Simulation summary

Crystal, Case, Theory, Remark, Result
AlN(0001) surface with 3/4 of the topmost Al atoms terminated by NH₂ and the remaining 1/4 by NH₃, surface N atom (bonded to 3 H and Al; donating 3 H bonds to N; level with the surface's top heavy atom; one of 3 alike), r2SCAN+rVV10, the slab has an unscreened polarization field, shortest bond length N-H 1.02 Å; longest bond length N-H 1.04 Å; bond length N-Al 1.93 Å; shortest hydrogen-bond length from H to its acceptor (donated to N) 1.90 Å
β-Si₃N₄(0001) surface with 6.0 NH₂ and 6.0 NH groups per nm², "surface N atom (bonded to 2 H and Si, and to Hf of the adsorbate; 0.2 Å above the adsorbate-free surface's top heavy atom) beside the adsorbed product of the step N-H* + HfCp(NMe2)3 → N-Hf(NMe2)3* + CpH, coverage 0.67 per nm²", r2SCAN+rVV10, the product may have lower forms, shortest bond length N-H 1.01 Å; longest bond length N-H 1.02 Å; bond length N-Si 1.76 Å; bond length N-Hf (to the adsorbate) 2.62 Å